## TmMo2SbO9 (C2/c)
DFT-r2SCAN results
main component V_zz of the EFG tensor at Sb: -39.8 ×10²¹ V/m²
(V_xx − V_yy)/V_zz at the Sb site: 0.07
magnitude of C_Q(Sb): 522 MHz
frequency of the uppermost Sb NQR line: 157 MHz

## TlMnB₂O₆ (No. 2)
r2SCAN+U results
electron effective mass at 17° from c*: 1.9 m_e
electron mass 18° off the a-axis: 5.2 m_e
m_e* at 14° from the (010) plane normal: 26 m_e

## Y2Ni4InGe3 (P-4m2)
DFT-r2SCAN results
single-crystal elastic constant C11: 200 GPa
single-crystal elastic constant C12: 67.0 GPa
single-crystal elastic constant C13: 107 GPa
single-crystal elastic constant C33: 179 GPa
single-crystal elastic constant C44: 50.6 GPa
single-crystal elastic constant C66: 46.4 GPa

## Er2GeI2 (P-3m1)
r2SCAN+rVV10 results
main component V_zz of the EFG tensor at Ge: 0.33 ×10²¹ V/m²
(V_xx − V_yy)/V_zz at the Ge site: 0.00
magnitude of C_Q(Ge): 1.58 MHz
frequency of the uppermost Ge NQR line: 0.263 MHz
main component V_zz of the EFG tensor at I: 1.04 ×10²¹ V/m²
(V_xx − V_yy)/V_zz at the I site: 0.00

## In₅Mg₃ (No. 139)
DFT-r2SCAN results
ε_2^inter(0.5 eV): 157
ε_2^inter(0.75 eV): 69
ε_2^inter(1 eV): 69
ε_2^inter(1.25 eV): 33
ε_2^inter(1.5 eV): 25
ε_2^inter(2 eV): 20

## Sr₆BiAlB₆O₁₈ (No. 148)
DFT-r2SCAN results
hole eff. mass (ab plane): 13 m_e
hole effective mass along the c axis: 1.7 m_e

## Zr6PtSe2 (P-62m)
DFT-r2SCAN results
unscreened Drude plasma energy: 2.96 eV
minimum principal-axis bare plasma energy ħω_p,min: 1.55 eV
lowest plasmon excitation energy: 11.54 eV
plasmonic figure of merit −ε′/ε″ at 633 nm: 0.04
solar energy absorption of an opaque layer: 40 %
T_lum (film thickness 10 nm): 19 %

## Ga₃Rh₂Ca (No. 63)
DFT-r2SCAN results
single-crystal elastic constant C11: 111 GPa
single-crystal elastic constant C12: 72.9 GPa
single-crystal elastic constant C13: 54.0 GPa
single-crystal elastic constant C22: 161 GPa
single-crystal elastic constant C23: 81.2 GPa
single-crystal elastic constant C33: 232 GPa

## Cu₂HoGdO₂Se₂ (No. 99)
DFT-HSE06 results
remark: 4f levels left out
computed band gap: 2.39 eV

## BeCs₂S₂ (No. 14)
r2SCAN+rVV10 results
formation energy relative to the convex hull: 0.0 meV/atom
cohesive energy E_c: 3.69 eV/atom
ρ_calc: 3.52 g/cm3

## Ca5Sn2As6 (Pbam)
r2SCAN+rVV10 results
E_f: -1.04 eV/atom

## TiMnAs (P-62m)
DFT-r2SCAN results
number of 4p electrons per arsenic atom in filled states: 4.0
barycentre of the filled part of the As 4p band referenced to the Fermi energy: -4.69 eV